Simulation summary

Within r2SCAN+rVV10, the (001) surface of Hf2Sn [I4/mmm] (19.2 Å film) (remark: doubtful: it includes the strain energy of another functional's geometry) is found to have an E$_{surf}$ of 3.02 J/m².

The (010) surface of LuWO$_4$ [P2/c] (d$_{slab}$ = 5.5 Å) was studied in HSE06, where its WF equals 3.58 eV.

La4Al3GaO12 [P-1] was studied in PBEsol, where its static dielectric constant ε$_0$ equals 27.6.

The neutral calcium vacancy (V$_\text{Ca}$) in CaYRhPd [F$\bar{4}$3m] (supercell of 32 atoms) was studied in HSE06, where its electronic density of states near the Fermi level (within about 0.4 eV) equals 0.378 states/eV per atom.

Within HSE06, tin incorporated on the arsenic sublattice (Sn$_\text{As}$) (site 5 of 5) in GaAl$_5$As$_5$Sb [Pm] (substitution level 1/20) is found to have a calculated largest energy gap near the Fermi level of 1.444 eV and a calculated energy of the lowest unoccupied state relative to the highest occupied state of 0.000 eV.

Au3In2Sb [Cmcm] was studied in r2SCAN+SOC, where its calculated energy band gap equals 0.00 eV.

Phosphorus incorporated on the tellurium sublattice (P$_\text{Te}$) in MgGa$_2$Te$_4$ [I$\bar{4}$] (substitution level 1/20) was studied in HSE06, where its calculated largest energy gap near the Fermi level equals 1.936 eV and its calculated energy of the lowest unoccupied state relative to the highest occupied state equals 0.000 eV.

Within r2SCAN, TaNbV$_2$O$_{10}$ [P1] is found to have a calculated largest energy gap near the Fermi level of 1.906 eV and a calculated energy of the lowest unoccupied state relative to the highest occupied state of 1.906 eV.